Calculated properties

Task: estimate the GGA-PBEsol result for ordered Ga0.5Al0.5P (No. 6) (Pm order with 44% unlike pairs).
Answer: atomic volume 20.3 Å3/atom